orthorhombic Na2CaBiF8 [Pmmm]
functional: r²SCAN
shortest Bi–F distance: 2.19 Å
shortest Na–F distance: 2.26 Å
shortest Ca–F distance: 2.33 Å

trigonal CsKPbCl6 [P312]
functional: r2SCAN+rVV10
shortest Pb–Cl distance: 2.55 Å
shortest K–Cl distance: 3.10 Å
shortest Cs–Cl distance: 3.42 Å

triclinic AuGeF6 [P-1]
functional: r2SCAN+rVV10
shortest Ge–F distance: 1.75 Å
shortest Au–F distance: 2.12 Å

trigonal GdPtSbO6 [P312]
functional: r²SCAN
shortest Sb–O distance: 2.00 Å
shortest Pt–O distance: 2.01 Å
shortest Gd–O distance: 2.33 Å

rhombohedral LaRhP2 [R-3m]
functional: r²SCAN
shortest Rh–P distance: 2.47 Å
shortest La–P distance: 2.92 Å

triclinic CsPb2CrBr8 [P-1]
functional: r2SCAN+U+rVV10
shortest Cr–Br distance: 2.51 Å
shortest Pb–Br distance: 2.91 Å
shortest Cs–Br distance: 3.61 Å

trigonal LaSc3Al8 [P3m1]
functional: r²SCAN
smallest aluminum–aluminum separation d_min: 2.65 Å
shortest Sc–Al distance: 3.13 Å
shortest La–Al distance: 3.20 Å

tetragonal HfZr2InN [P4/mmm]
functional: r²SCAN
shortest Hf–N distance: 2.15 Å
shortest Zr–N distance: 2.30 Å
shortest Zr–In distance: 3.15 Å

tetragonal GdTm(PO4)2 [I-4m2]
functional: r²SCAN
shortest P–O distance: 1.54 Å
shortest Tm–O distance: 2.30 Å
shortest Gd–O distance: 2.32 Å

monoclinic SbO2F [Cc]
functional: r²SCAN
shortest Sb–O distance: 1.91 Å
shortest Sb–F distance: 2.09 Å

orthorhombic Hf3Ti2Zn3 [Immm]
functional: r²SCAN
shortest Ti–Zn distance: 2.73 Å
shortest Hf–Zn distance: 2.82 Å

monoclinic Ca4Ir3 [C2/c]
functional: r²SCAN
smallest iridium–iridium separation d_min: 2.47 Å
shortest Ca–Ir distance: 2.83 Å